DFT results

* InAlO3 (R-3c): MACE-MPA-0 (machine-learned potential) (remark: without LO-TO splitting) ω_max(Γ) 667 cm⁻¹
* rock salt zirconium monophosphide: DFT-PBEsol (remark: without LO-TO splitting) ω_max(Γ) 334 cm⁻¹
* cobalt chloride (CoCl₂), atomically thin sheet: PET-OMat-S (machine-learned potential) (remark: without LO-TO splitting) ω_max(Γ) 247 cm⁻¹
* MoSnS₄ (P2/m): DFT (LDA) (remark: without LO-TO splitting) ω_max(Γ) 357 cm⁻¹
* SrBaCl₄ (P4/mmm): DFT-PBE (remark: without LO-TO splitting) ω_max(Γ) 196 cm⁻¹
* In2Al3NP4 (R3m): PET-MAD-S 1.6 (machine-learned potential) (remark: without LO-TO splitting) ω_max(Γ) 707 cm⁻¹
* ZrMg₂GeO₆ (R3): SevenNet-0 (machine-learned potential) (remark: without LO-TO splitting) ω_max(Γ) 649 cm⁻¹
* SrSn2As2 (R-3m), +1.6% biaxial strain in the (0001) plane: MACE-MPA-0 (machine-learned potential) (remark: without LO-TO splitting) ω_max(Γ) 171 cm⁻¹
* FePtB2 (Amm2): PET-OMat-S (machine-learned potential) (remark: without LO-TO splitting) ω_max(Γ) 603 cm⁻¹
* TiSnN₂ (R3̄m): PET-OMAD-S (machine-learned potential) (remark: without LO-TO splitting) ω_max(Γ) 504 cm⁻¹
* VHfN₂ (P6̄m2): SevenNet-l3i5 (machine-learned potential) (remark: without LO-TO splitting) ω_max(Γ) 802 cm⁻¹
* In₂Ba₃O₅F₂ (I4/mmm): PET-OMAD-S (machine-learned potential) (remark: without LO-TO splitting) ω_max(Γ) 668 cm⁻¹